DFT results

[GGA-PBEsol] CsNa2VO4 (I-42m): lattice constant a = 5.869 Å, lattice constant c = 7.688 Å, density = 3.684 g/cm³, mean distance to the nearest neighbour = 2.035 Å
[r²SCAN] Ag2Al (Cmmm), -1% uniaxial strain along [010]: lattice constant a = 4.189 Å, lattice constant b = 12.35 Å, lattice constant c = 3.806 Å, density = 8.186 g/cm³, mean distance to the nearest neighbour = 2.782 Å, shortest distance from Al to its first shell of neighbours = 2.767 Å; vs experimental value: unstrained Ag2Al (Mg type (hP2), P63/mmc): density = 8.12 g/cm³